Computed values

wurtzite-type AlN with magnesium substituted on 25% and tantalum on 12.5% of the cation sites ((0001) film at +3% biaxial strain, one quasi-random Al30Mg12Ta6N48 cell, uniform polarization reversal through the layered hexagonal structure) was studied in r2SCAN+rVV10 (remark: this method missed its lab check; real films switch at far lower fields), where its forward intrinsic coercive field (maximum-slope estimate from the switching path) equals 6.6 MV/cm and its backward intrinsic coercive field (maximum-slope estimate from the switching path) equals 5.5 MV/cm.

polar orthorhombic (Pca21) HfO2 with C on 3.12% of the cation sites (stress-free, one quasi-random Hf31CO64 cell, uniform polarization reversal with the polar and spacer layers swapping roles) was studied in r2SCAN+rVV10 (remark: this method missed its lab check; real films switch at far lower fields), where its forward intrinsic coercive field (maximum-slope estimate from the switching path) equals 16.2 MV/cm and its backward intrinsic coercive field (maximum-slope estimate from the switching path) equals 10.1 MV/cm.